First-principles data

ZrAg₂In in F4̄3m, #216 / PET-OMAD-S (machine-learned potential) / enthalpy of formation: -0.1 eV/atom
YZn₂GaAl in Imm2, #44 / rMS-RPBEl (remark: doubtful: it includes the strain energy of another functional's geometry) / enthalpy of formation: -0.5 eV/atom
ordered Mg₀.₄Zn₀.₆Se₀.₈Te₀.₂ in Imm2, #44, 6 GPa / DFT (r2SCAN) / total (electronic + ionic) dielectric constant: 8
Y₂Si in I4/mcm, #140 / DFT-PBEsol / enthalpy of formation: -0.6 eV/atom
Ta₄WC₂N₃ in P3m1, #156 / SevenNet-0 (machine-learned potential) / volume per atom: 11 Å³ per atom
NbPt₂ in Immm, #71 / hybrid DFT (HSE06) / DOS within ~0.4 eV of EF: 0.449 states/eV per atom
HfZrNiS₄ in Cm, #8 / r²SCAN+rVV10 / enthalpy of mixing ΔH_mix from the Cm end members Zr₂NiS₄ and Hf₂NiS₄: 3.138 meV/atom
Zr2TiAu in P4/mmm, +0.8% biaxial strain in the (100) plane / MS2 (remark: doubtful) / mean carrier speed at the Fermi energy: 2.448 10⁵ m/s
Al2CO in R-3m / hybrid DFT (HSE06) / volume per atom: 10 Å³ per atom
MgTi2O4 in Fd-3m, -1% uniaxial strain along [001] / GFN1-xTB (tight binding) / lowest zone-center optical phonon frequency (negative if imaginary): 67.75 cm⁻¹
ordered ZnSe₀.₆S₀.₂Te₀.₂ in Cm, #8 / DFT (r2SCAN) (remark: without LO-TO splitting) / highest optical phonon frequency at Γ: 306 cm⁻¹
Rh2FeSb in I4/mmm / DFT (r2SCAN) / volume per atom: 15 Å³ per atom
BaCu in Cmcm, #63, fixed BaZn cell / DFT (LDA) / DOS within ~0.2 eV of EF: 0.899 states/eV per atom / mean carrier speed at the Fermi energy: 3.875 10⁵ m/s
CuHg₂InTeS₃ in P1, #1, fixed CuHg₂GaTeS₃ cell / DFT (r2SCAN) / lowest zone-center optical phonon frequency (negative if imaginary): 24.08 cm⁻¹
Au₄Si in I4̄2m, #121 / DFT (r2SCAN) / DOS within ~0.2 eV of EF: 0.104 states/eV per atom / Drude plasma energy ħω_p averaged over directions: 3.498 eV / ab-plane unscreened plasma frequency: 3.241 eV / bare c-axis plasma frequency ωp,c: 3.963 eV / direction-averaged resistivity scaling figure of merit (ρ0λ): 40.09 10⁻¹⁶ Ω m² / ρλ figure of merit for basal-plane transport: 43.34 10⁻¹⁶ Ω m²
CeAu₂Al in Fm3̄m, #225 / DFT-PBEsol (remark: doubtful: the cell is unstable against strain in DFT) / elastic modulus C11: 138.7 GPa / elastic modulus C12: 94.73 GPa / elastic modulus C44: -17.95 GPa
CuZn2BS4 in I-4 / SevenNet-l3i5 (machine-learned potential) / volume per atom: 17 Å³ per atom
ordered Cd₀.₂Zn₀.₈Se in R3m, #160 / DFT (r2SCAN) / volume per atom: 24 Å³ per atom
Zr5VAu2 in P-4m2 / PBEsol+SOC (remark: not the ground state) / magnetization M: 0.1 μB/atom
CaMg₅Se₆ in C2/m, #12 / DFT (LDA) / harmonic mean of the directional hole effective masses: 0.344 m0
Ga₂AlN₃ in I4̄m2, #119, -1.6% [110] uniaxial strain / DFT (r2SCAN) / volume per atom: 11 Å³ per atom
half-Heusler ZrRhSb / RPA@r²SCAN / enthalpy of formation: -1.1 eV/atom
Mg₂La₄TlGaN₂ in I4/mmm, #139 / DFT (r2SCAN) / calculated band gap: 0.0 eV
In2S3 in Imm2, +2% uniaxial strain along [100], other dimensions held / DFT (r2SCAN) / E(ε) − E(0): 2.287 meV/atom / applied uniaxial stress (σ > 0 for tension): 1.429 GPa